We ran DFT (PBE) on Ba2 Br1 Cu1 O2 in R3̄m and found that its density is 4.68 g/cm³, its energy above competing phases is -64 meV/atom and its cohesive energy is 4.56 eV/atom. We ran DFT (r2SCAN) on Cs3 F5 Mg1 in P6₃/mcm (non-spin-polarized) and found that its density is 4.59 g/cm³ and its cohesive energy is 3.96 eV/atom. When In1 Ta3 in Pm3̄n is calculated with DFT (PBE), the density is 14.45 g/cm³, the cohesive energy is 6.54 eV/atom and the states at Fermi level is 1.71 per eV per atom. We ran DFT (r2SCAN) on O4 V1 W1 in I4₁md and found that its density is 7.61 g/cm³, its energy above competing phases is 24 meV/atom, its cohesive energy is 6.42 eV/atom and its states at Fermi level is 0.15 per eV per atom. When Mo1 V1 W1 in Fmm2 is calculated with DFT (r2SCAN), the density is 12.26 g/cm³, the cohesive energy is 6.17 eV/atom and the states at Fermi level is 0.52 per eV per atom. When K1 Mg1 Sb1 in P4/nmm is calculated with r²SCAN+rVV10, the density is 3.27 g/cm³, the energy above competing phases is -128 meV/atom and the cohesive energy is 2.59 eV/atom. When B1 Pt7 Rh1 in I4mm is calculated with DFT (r2SCAN), the density is 18.88 g/cm³, the cohesive energy is 5.75 eV/atom and the states at Fermi level is 1.12 per eV per atom. When ordered W₀.₇₅Mo₀.₂₅O₂ in P1 (non-spin-polarized) is calculated with DFT (r2SCAN), the density is 9.75 g/cm³, the cohesive energy is 6.41 eV/atom and the states at Fermi level is 0.198 per eV per atom. We ran DFT (r2SCAN) on Be2 C3 N3 O3 Re1 in R3 and found that its density is 4.12 g/cm³, its energy above competing phases is 639 meV/atom and its cohesive energy is 5.64 eV/atom. We ran DFT (r2SCAN) on CuPtF6 in I4/m and found that its density is 5.52 g/cm³, its energy above competing phases is 44 meV/atom and its cohesive energy is 3.47 eV/atom. We ran DFT (r2SCAN) on SrCa2Ti2O7 in Cmc21 and found that its density is 4.25 g/cm³, its energy above competing phases is 12 meV/atom and its cohesive energy is 6.34 eV/atom. When Ca1 Cd1 Mg4 P4 in P3̄m1 is calculated with DFT (r2SCAN), the density is 2.97 g/cm³, the energy above competing phases is 46 meV/atom and the cohesive energy is 3.19 eV/atom. When Cu3 Fe4 Li1 O12 in Im3̄ is calculated with DFT (r2SCAN), the density is 5.56 g/cm³, the cohesive energy is 4.54 eV/atom and the states at Fermi level is 0.19 per eV per atom. When Ca5 La2 N10 in C2/m is calculated with DFT (r2SCAN), the density is 4.09 g/cm³, the energy above competing phases is 81 meV/atom, the cohesive energy is 4.70 eV/atom and the states at Fermi level is 0.34 per eV per atom. When Li12 O7 in Cmmm is calculated with DFT (r2SCAN), the density is 2.03 g/cm³, the energy above competing phases is 64 meV/atom and the cohesive energy is 3.87 eV/atom. When CsCoO2 in I-42d is calculated with r²SCAN+U, the density is 5.20 g/cm³ and the energy above competing phases is 26 meV/atom. When B4 Mn1 W3 in Amm2 is calculated with DFT (r2SCAN), the density is 13.52 g/cm³, the energy above competing phases is 18 meV/atom, the cohesive energy is 6.88 eV/atom and the states at Fermi level is 0.36 per eV per atom. When Sr2MgTeO6 in I4/m is calculated with DFT (r2SCAN), the density is 5.65 g/cm³, the energy above competing phases is -64 meV/atom and the cohesive energy is 5.01 eV/atom. We ran r²SCAN+rVV10 on CsHgPO4 in C2 and found that its density is 5.33 g/cm³ and its cohesive energy is 4.23 eV/atom. We ran r²SCAN+rVV10 on CrTeI in Pmma and found that its density is 5.82 g/cm³, its energy above competing phases is 67 meV/atom, its cohesive energy is 3.04 eV/atom and its states at Fermi level is 0.15 per eV per atom. When B7 Co4 Ta7 Te2 in Cm is calculated with r²SCAN+rVV10, the density is 11.60 g/cm³, the energy above competing phases is 164 meV/atom, the cohesive energy is 6.88 eV/atom and the states at Fermi level is 0.34 per eV per atom. We ran DFT (r2SCAN) on C1 Ga1 Ni3 in Pm3̄m and found that its density is 8.15 g/cm³, its energy above competing phases is 158 meV/atom, its cohesive energy is 4.95 eV/atom and its states at Fermi level is 0.42 per eV per atom. We ran r²SCAN+rVV10 on β-titanium trichloride and found that its density is 2.69 g/cm³, its energy above competing phases is -71 meV/atom and its cohesive energy is 4.19 eV/atom. In experiments on TiCl3 (hexagonal), the density is 2.64 g/cm³ (298 K). In experiments on TiCl3 (phase not stated), the cohesive energy is 3.93 eV per atom (heats of formation). We ran DFT (r2SCAN) on KBeVO4 in I-4 and found that its density is 2.58 g/cm³ and its cohesive energy is 5.63 eV/atom.